Computed values

formula  case  method  remark  result
θ-TaN(0001), with a full layer of NH in the places of the next N  band of the antisymmetric Ta-N stretch of NH bonded to three Ta (the lower in wavenumber of 2 such; 17 modes per cell), supercell cross-section 0.9 nm²  r2SCAN+rVV10  not checked against measurements; an idealized termination; less sure, as it couples to atoms that were held  IR band intensity per simulation cell (electric field along the surface normal) 0.0 km/mol
β-ZrF4 (-111) surface  ligand transfer F* + HCOOH → HCOO* + HF, which hands HCOO to a top Zr atom (originally bonded to 6 F), 1.80 nm^2 surface supercell  r2SCAN+rVV10  this method missed its lab check on barriers; the barrier may be largely the molecule's release from another site; the saddle may be that of another motion  ΔE‡ relative to the adsorbed state 1.55 eV; ΔE_TS (relative to the separated reactants) 0.27 eV; E_a,rev (from the adsorbed products) 0.01 eV
(111)-oriented copper with 1.5 × 10¹⁴ iodine atoms/cm² added to its bare surface  recoil ejection of CuI from the surface, outward normal recoil on the CuI moiety as a whole, bridging ligands shared with neighbours included, surface coordination 9 Cu-Cu/2 I-Cu, Cu 2.22 Å down from the highest atom, 0.66 nm² surface cell, 0 K, 5.343 eV, one trajectory  r2SCAN molecular dynamics  -  CuI displacement along the outward normal at t = 23.72 fs 0.540 Å; CuI displacement along the outward normal at t = 48.87 fs 1.07 Å; CuI displacement along the outward normal at t = 75.71 fs 1.57 Å; CuI displacement along the outward normal at t = 105.79 fs 2.06 Å; CuI displacement along the outward normal at t = 141.14 fs 2.54 Å; CuI displacement along the outward normal at t = 188.97 fs 3.06 Å
adsorbate-free β-Si3N4(10-10)  C atom (in CH3Al; bonded to 3 H and Al) of reacted AlMe3 (split into CH3Al (on N) and 2 × CH3 (on Si)), 0.76 nm⁻² coverage  r2SCAN on r2SCAN+rVV10 geometries  other products may be lower  Q_Bader of C (ground state) -0.79 e; Bader charge on C in the core-hole state, including the charge of the hole -1.39 e; change in adsorbate Bader electron population from the ground state to the core-hole state (overestimates electron transfer) 0.17